Computed values

crystal; system; method; result
silylation reaction SiH₂Cl₂ + Ir(acac)(cod) → Hacac + Ir(SiHCl₂)(cod) in the gas phase; Hacac: acetylacetone (enol), acac: acetylacetonate, cod: 1,5-cyclooctadiene; ωB97X-D3(BJ); "Ir-O distance (reacting bond in the first reactant) 2.06 Å; Ir-O Mayer bond order (reacting bond in the first reactant) 0.87; Hirshfeld charge on the Ir in the first reactant 0.20 e; H-Si distance (reacting bond in the second reactant) 1.47 Å; H-Si Mayer bond order (reacting bond in the second reactant) 0.94"
the transition state of the gas-phase ligand exchange Ir(hfac)(CO)2 + Al(CH3)3 → Ir(CH3)(CO)2 + Al(hfac)(CH3)2; "singlet path; hfac: hexafluoroacetylacetonate"; ωB97X-D3(BJ); "Ir-O distance (breaking bond) 2.09 Å; Ir-O Mayer bond order (breaking bond) 0.53; Al-C distance (breaking bond) 2.02 Å; Al-C Mayer bond order (breaking bond) 0.89; Ir-C distance (forming bond) 2.60 Å; Ir-C Mayer bond order (forming bond) 0.21"